Task: estimate the r2SCAN+D3(BJ)-ATM result for Ag5SeTe2 [C2/c].
Answer: density of states N(E) averaged over approximately EF ± 0.4 eV 0.353 states/eV per atom

Q: What does r2SCAN meta-GGA give for ordered CaMg0.5Zn1.5 [R-3m]?
A: The density of states N(E) averaged over approximately EF ± 0.4 eV is 0.548 states/eV per atom.

Q: What does r2SCAN+rVV10 give for Co2FeSb2Sc [Pmn21]?
A: The density of states N(E) averaged over approximately EF ± 0.4 eV is 0.460 states/eV per atom, the spin polarization ratio near the Fermi energy is 41.97 % and the largest local spin magnetic moment μ_spin is 3.090 μ_B.

Task: estimate the r2SCAN meta-GGA result for a neutral missing Mo atom (next to 7 Ta and 1 W) in Mo6Ta5W [Immm] (periodic cell with 24 atoms).
Answer: density of states N(E) averaged over approximately EF ± 0.4 eV 0.721 states/eV per atom